Simulation summary

GGA-PBEsol run on (112̄0) NiAs-type IrSn surface, 8.1 Å thick (remark: doubtful: it includes the strain energy of another functional's geometry) finished: specific surface energy = 1.63 J m-2
LDA (VWN) run on ScAlN2 (P4/mmm), (110) surface, 4.3 Å film (remark: doubtful: it includes the strain energy of another functional's geometry) finished: specific surface energy = 1.41 J m-2
r2SCAN meta-GGA run on (001) B11 TiCu surface, 17.5 Å thick finished: specific surface energy = 2.69 J m-2
SevenNet-0 (machine-learned potential) run on (100) FeB-type ZrGe surface, 10.6 Å thick finished: specific surface energy = 1.79 J m-2
GGA-PBEsol run on (111) alpha-CaF₂ surface, 9.2 Å thick (remark: doubtful: it includes the strain energy of another functional's geometry) finished: specific surface energy = 0.36 J m-2; vs measured: surface energy 0.45 J/m² (single crystal, (111) face, low temperature, cleavage)
GGA-PBE run on InPb (R-3m), (11-20) surface, 10.5 Å film finished: specific surface energy = 0.35 J m-2
PET-MAD-S 1.6 (machine-learned potential) run on (110) CaF2-type PtAl₂ surface, 12.6 Å thick finished: specific surface energy = 1.43 J m-2
r2SCAN meta-GGA run on (101̄0) wurtzite HgS surface, 3.7 Å thick (remark: doubtful: it includes the strain energy of another functional's geometry) finished: specific surface energy = 0.19 J m-2
GGA-PBEsol run on (001) pseudobrookite MgTi₂O₅ surface, 10.1 Å thick (remark: doubtful: it includes the strain energy of another functional's geometry) finished: specific surface energy = 1.29 J m-2
r2SCAN+D3(BJ) run on (112̄0) rhombohedral Sr₂N surface (R3̄m, #166), 7.6 Å thick finished: specific surface energy = 0.71 J m-2
MACE-MPA-0 (machine-learned potential) run on MgO (F-43m), (110) surface, 4.9 Å film finished: specific surface energy = 1.39 J m-2; vs measured: MgO (Fm-3m): mean surface energy 1.04 J/m² (total surface energy, extrapolated to 0 K, heat of solution)
PET-MAD-S 1.6 (machine-learned potential) run on (112̄0) trigonal AuCuSnBi surface (P3m1, #156), 8.9 Å thick finished: specific surface energy = 0.69 J m-2
DFT-LDA run on (112̄0) rhombohedral GaScN₂ surface (R3m, #160), 6.6 Å thick (remark: doubtful: it includes the strain energy of another functional's geometry) finished: specific surface energy = 1.70 J m-2
MACE-MPA-0 (machine-learned potential) run on InScZnO4 (R3m), (11-20) surface, 3.4 Å film finished: specific surface energy = 0.78 J m-2
GGA-PBEsol run on (112̄0) hexagonal Fe₂SeTe surface (P6̄m2, #187), 7.8 Å thick finished: specific surface energy = 0.79 J m-2
SevenNet-0 (machine-learned potential) run on (100) rutile-type RuO₂ surface, 6.7 Å thick finished: specific surface energy = 1.43 J m-2
GGA-PBEsol run on NiPt (R-3m), (10-10) surface, 6.2 Å film (remark: doubtful: it includes the strain energy of another functional's geometry) finished: specific surface energy = 2.56 J m-2
rigid-ion Morse (force field) run on alpha-PbO2-type GeO2 (Pbcn), (001) surface, 4.8 Å film finished: specific surface energy = 1.79 J m-2
DFT-LDA run on (112̄0) rhombohedral In₂PAs surface (R3m, #160), 8.5 Å thick (remark: doubtful: it includes the strain energy of another functional's geometry) finished: specific surface energy = 0.71 J m-2
AM05 run on (110) tetragonal NaC surface (I4₁/acd, #142), 7.1 Å thick (remark: doubtful: it includes the strain energy of another functional's geometry) finished: specific surface energy = 0.47 J m-2
PET-MAD-S 1.6 (machine-learned potential) run on (112̄0) trigonal AlB₂N₃ surface (P3m1, #156), 6.9 Å thick finished: specific surface energy = 1.35 J m-2
GGA-PBE run on CoNi2Al2 (Imm2), (010) surface, 5.3 Å film finished: specific surface energy = 1.97 J m-2
r2SCAN meta-GGA run on tetrataenite (NiFe), (110) face, 7.0 Å thick finished: specific surface energy = 2.58 J m-2
vdW-DF-cx run on (100) tetragonal LaAuAl₃ surface (I4mm, #107), 4.4 Å thick (remark: doubtful: it includes the strain energy of another functional's geometry) finished: specific surface energy = 1.55 J m-2